Computed values

| compound | system | functional | remark | result |
|---|---|---|---|---|
| (100) LiF | ligand transfer F* + B(NMe2)3 → NMe2* + BF(NMe2)2, which hands NMe2 to a top Li atom (originally bonded to 5 F), A = 1.18 nm² per surface cell | rev-vdW-DF2//r2SCAN+rVV10 | not checked against measurements; a surface atom is also pulled from its site; the product has a lower form | reaction energy (from the separated reactants to the separated products) 3.05 eV; desorption energy of the gaseous product 0.75 eV |
| amorphous GeS2 | reaction Ge-S + NH3 → Ge-NH2 + H-S of one molecule with one Ge-S bond, mean over 3 typical bonds | PBE0-D3(BJ) on r2SCAN+rVV10 geometries | the same calculation in r2SCAN+rVV10 missed its lab check on reaction energies; a learned potential made the glass | reaction energy (from the free gas and the empty glass, negative if favourable) 0.60 eV |
| otherwise H-covered Ge(001)-2×1 | reaction GeH2* → Ge* + H2(g) (elimination from an adsorbed fragment; the group's H leaves with one of its own H atoms) bridging neighbouring atoms of two dimers in one row (Ge and Ge), 2.56 nm² cell | RPBE//r2SCAN+rVV10 | not checked against measurements | reaction energy (to the separated products) 0.28 eV; reaction energy (to the adsorbed products, before desorption) 0.28 eV; desorption energy of the gaseous product 0.00 eV |
| OH-terminated amorphous SiO2 (4.1 OH/nm²) | reaction O-H* + O-Mn(iPr-amd)* → (O)2Mn* + HiPr-amd (later ligand exchange; following O-H* + Mn(iPr-amd)2 → O-Mn(iPr-amd)* + HiPr-amd; the grafted Mn is bonded to one O and one OH of the surface; iPr-amd = N,N'-diisopropylacetamidinato), lateral cell area of 1.45 nm² | RPBE//r2SCAN+rVV10 | not checked against measurements; a second program differs on some of this step's energies; one patch of a glass that a learned potential made | reaction energy (to the separated products) -0.07 eV; reaction energy (to the adsorbed products, before desorption) -0.41 eV; desorption energy of the gaseous product 0.34 eV |
| the reaction Hf(NH2)I4* → Hf(NH2)I3* + I* on Hf/N-terminated HfN(100) | - | optB88-vdW//rev-vdW-DF2 | this method puts whole depositions too far uphill | reaction energy (each species adsorbed separately) -0.92 eV |
| reaction Sc(N(CH3)2)2* → Sc(N(CH3)2)* + N(CH3)2* on Sc/Si-terminated ScSi(010) (axes c < a < b) | - | r2SCAN+rVV10//rev-vdW-DF2 | this method puts whole depositions too far uphill | reaction energy (each species adsorbed separately) 1.00 eV |
| the reaction Al(N(CH3)2)(Cp)* → Al(N(CH3)2)* + (Cp)* on Al/Cu-terminated θ-CuAl2(101) | - | RPBE//rev-vdW-DF2 | this method puts whole depositions too far uphill | reaction energy (each species adsorbed separately) 0.30 eV |
| the reaction CHCCHCHO* → CHCHCCH* + O* on Rh(100) | - | RPBE//rev-vdW-DF2 | not checked against measurements | reaction energy (each species adsorbed separately) -0.03 eV |
| wurtzite ZnO(10-10) surface, hydroxylated to 3.0 terminal OH nm⁻² and 3.0 bridging OH nm⁻², with 3.0 H2O nm⁻² | reaction O-H* + BCl3 → O-BCl2* + HCl (first ligand exchange), lateral cell area of 1.34 nm² | ωB97M-V//r2SCAN+rVV10 | not checked against measurements | reaction energy (from the separated reactants to the separated products, at the best site found) -1.45 eV |
| reaction Al(CH3CH(CH2)CH3)F2* → Al(CH3CH(CH2)CH3)F* + F* on Al-terminated D023-ZrAl3(110) | - | r2SCAN+rVV10//rev-vdW-DF2 | this method puts whole depositions too far uphill | reaction energy (each species adsorbed separately) 0.30 eV |
| bond-breaking step CH2C(C)CH* → CH2CC* + CH* on η2-CuAl(001) (b < c < a) terminated in Al/Cu | - | RPBE//rev-vdW-DF2 | not checked against measurements | reaction energy (each species adsorbed separately) -0.12 eV |
| Zn2SiO4 glass | reaction Si-O + HCl → Si-Cl + H-O of one molecule with one Si-O bond, at a representative 1.61 Å Si–O bond, with the attacked Si coordinated by 4 O, and the leaving O by 1 Si and 2 Zn at 108° and 143° to that bond | r2SCAN+rVV10 | this method missed its lab check on reaction energies; a learned potential made the glass; other bonds change too; the search is unsure in glasses with a metal; the molecule falls apart with no barrier; the attacked bond doesn't fully break; includes a lasting rearrangement of the glass | reaction energy (from the free gas and the empty glass, negative if favourable) 0.89 eV |
| adsorbed HCHO → adsorbed HCO + adsorbed H on Ru(0001) bearing 3.1 Me-amd ligands per nm² | 1.59 nm² cell, Me-amd: N,N'-dimethylacetamidinate | r2SCAN+rVV10//rev-vdW-DF2 | not checked against measurements; an adsorbed state may be short-lived | reaction energy (each species adsorbed separately) -0.50 eV |
| splitting of chemisorbed PH2 into adsorbed PH and a hydrogen adatom on Al-terminated NiAl(100) | - | rev-vdW-DF2 | not checked against measurements | reaction energy (each species adsorbed separately) -0.83 eV |
| CF3CHO(ads) → CF3CO(ads) + H(ads) on Ir(111) at a N precoverage of 3.9 nm⁻² | lateral cell area: 1.03 nm² | rev-vdW-DF2 | not checked against measurements | reaction energy (each species adsorbed separately) -0.49 eV |
| otherwise adsorbate-free Si0.5Ge0.5(001) 2×1 surface, epitaxially strained to Si (−2.0%) | reaction BH2* → BH* + H* (decomposition of an adsorbed fragment; the group's H moves to a surface Si atom that is three or more bonds from its site, and its B atom bonds to a surface Si atom that is two bonds from its site) at the two atoms of one dimer (Si-BH2 and Si-H), lateral cell area of 2.36 nm² | HSE06-D3(BJ)//r2SCAN+rVV10 | not checked against measurements; a state with two lone dangling bonds may have a lower, spin-polarized form; one random arrangement of the alloy; the surface rearranged as it relaxed | reaction energy -0.29 eV |